Simulation summary

surface reaction CH₃CH(CH₃)OH* → CH₃CH(CH₃)O* + H* over Ir(111) in the presence of 3.1 adsorbed acac groups per nm², 1.61 nm² cell, acac: acetylacetonate; r2SCAN+rVV10//rev-vdW-DF2 (remark: the same calculation in rev-vdW-DF2 missed its lab check on clean surfaces' barriers; the layer has a lower arrangement that the search missed; the search may have missed a lower arrangement of the layer); activation barrier relative to the adsorbed reactant: 1.02 eV; Ea,app (from the gas-phase reactant): 0.22 eV
amorphous Ga-Zn oxide (Ga:Zn = 1:2), Zn atom (with a share of the trapped electrons; neighbours O at 1.90, 1.99 and 2.29 Å; nearest metal Zn at 2.40 Å; 1.69 Å from the defect) at an O vacancy (charge 0; the missing O was bonded to 1 Ga and 3 Zn; nearest metals Zn at 1.7 Å, Zn at 1.8 Å, Zn at 1.9 Å, Ga at 3.0 Å and Zn at 3.2 Å); DFT (r2SCAN) (remark: not checked against measurements; a learned potential made the glass; includes a lasting rearrangement of the glass; with the core hole its sign may differ); initial-state Zn 1s core-level binding energy shift relative to the Zn average in the defect-free film: 0.64 eV; change in the atom's initial-state Zn 1s binding energy on introducing the defect: 0.34 eV